DFT results

When a (110) slab of Cu4AgCo in P4mm (thickness t = 7.3 Å) is calculated with HSE06 (remark: doubtful), the spin polarization near the Fermi level is -1.44 %.

We ran HSE12 on Fe_Al in gamma-titanium monoaluminide in P4/mmm (12.5% Fe substitution) and found that its spin polarization near the Fermi level is 19.03 %, its net spin magnetic moment per cell is 5.736 Bohr magnetons and its largest single-site spin moment (m_max) is 3.259 Bohr magnetons.

We ran PBEsol on CuNi in C2/m (remark: doubtful) and found that its spin polarization near the Fermi level is -40.42 %.

We ran PBEsol on a (101) slab of Al3PtFe2 in P4/mmm (thickness t = 11.0 Å) (remark: doubtful) and found that its spin polarization near the Fermi level is -5.41 %.

When the (110) surface of Co3CuAl2 in P4mm (3.9 Å film) is calculated with r²SCAN (remark: doubtful), the spin polarization near the Fermi level is -14.75 %.

We ran r²SCAN on a (110) slab of ordered CoNiGe0.5Si1.5 in Fmm2 (thickness t = 8.8 Å) (remark: doubtful) and found that its spin polarization near the Fermi level is -35.10 %.

We ran PBEsol on the (110) surface of SrMoF6 in I4/m (13.0 Å film) and found that its spin polarization near the Fermi level is 100 % and its largest single-site spin moment (m_max) is 1.810 Bohr magnetons.

We ran HSE06 on a (10-10) slab of Sn2Al3CoZr3 in P-62m (thickness t = 6.0 Å) and found that its spin polarization near the Fermi level is 11.71 % and its largest single-site spin moment (m_max) is 1.102 Bohr magnetons.

We ran MS-B86bl on a (100) slab of In5Co in I4/mcm (thickness t = 3.5 Å) and found that its spin polarization near the Fermi level is 18.21 % and its largest single-site spin moment (m_max) is 0.765 Bohr magnetons.

When neutral v_Rh (site 2 of 3) in Rh5V3 in Amm2 (32 atoms per supercell) is calculated with HSE06, the spin polarization near the Fermi level is 15.88 % and the largest single-site spin moment (m_max) is 2.069 Bohr magnetons.

When Ag_Rh in Pt6RhMn in I4/mmm (1/4 substitution) is calculated with r²SCAN (remark: doubtful: the smearing may have much effect on the result), the spin polarization near the Fermi level is -2.41 %.

We ran r²SCAN on Pt substituting for Si in Co2FeSi in Fm-3m (1 in 8) and found that its spin polarization near the Fermi level is 6.76 % and its largest single-site spin moment (m_max) is 3.021 Bohr magnetons.

When a (11-20) slab of Cd2Dy in P6/mmm (thickness t = 4.9 Å) is calculated with BEEF-vdW, the spin polarization near the Fermi level is -55.44 % and the largest single-site spin moment (m_max) is 4.446 Bohr magnetons.

When the (001) surface of VAl12 in Im-3 (7.5 Å film) is calculated with HSE06, the spin polarization near the Fermi level is -10.87 % and the largest single-site spin moment (m_max) is 1.986 Bohr magnetons.

We ran BEEF-vdW on neutral V_Te (site 2 of 2) in ordered CoTeCl0.5Br0.5 in Pmm2 (24 atoms per supercell) and found that its spin polarization near the Fermi level is -40.79 %, its net spin magnetic moment per cell is 6.398 Bohr magnetons and its largest single-site spin moment (m_max) is 1.758 Bohr magnetons.

We ran HSE06 on Ce_Gd in anti-ThCr2Si2-type BiGd2O2 (25% Ce substitution) (remark: doubtful) and found that its spin polarization near the Fermi level is 2.79 %.

When a substitutional vanadium dopant in nickel in Fm-3m (1/27 substitution) is calculated with PBEsol, the spin polarization near the Fermi level is -51.11 % and the largest single-site spin moment (m_max) is 0.615 Bohr magnetons.

When CoCrV2 in P4/mmm is calculated with r²SCAN (remark: doubtful), the spin polarization near the Fermi level is 63.63 % and the largest single-site spin moment (m_max) is 1.256 Bohr magnetons.

We ran PBEsol on neutral V_Fe in SnCoFe2N in P4/mmm (30 atoms per supercell) and found that its spin polarization near the Fermi level is -16.89 %, its net spin magnetic moment per cell is 17.87 Bohr magnetons and its largest single-site spin moment (m_max) is 1.513 Bohr magnetons.

When a neutral Ga vacancy in MnCo2Ga4 in P4/mmm (28-atom cell) is calculated with r²SCAN (remark: doubtful: the run may have ended in a false, metastable or unconverged electronic or spin state), the spin polarization near the Fermi level is -6.95 % and the net spin magnetic moment per cell is 2.844 Bohr magnetons.

When Co substituting for Pt (site 2 of 3) in FePt5 in C2/m (1 in 40) is calculated with PBEsol (remark: doubtful: the cells may be in different spin or electronic states, so their differences needn't come from the stated change), the spin polarization near the Fermi level is -3.43 % and the net spin magnetic moment per cell is 2.989 Bohr magnetons.

We ran SOGGA on Mn_Mg in Sc3MgS in Pm-3m (1/8 substitution) and found that its spin polarization near the Fermi level is -3.78 %, its net spin magnetic moment per cell is 3.296 Bohr magnetons and its largest single-site spin moment (m_max) is 3.798 Bohr magnetons.

We ran WC on a (100) slab of dicobalt nitride in Pnnm (thickness t = 4.2 Å) and found that its spin polarization near the Fermi level is -60.08 % and its largest single-site spin moment (m_max) is 0.554 Bohr magnetons.

When a (010) slab of Al5Cu2CoRu in Imm2 (thickness t = 12.3 Å) is calculated with PBEsol (remark: doubtful), the spin polarization near the Fermi level is -5.15 %.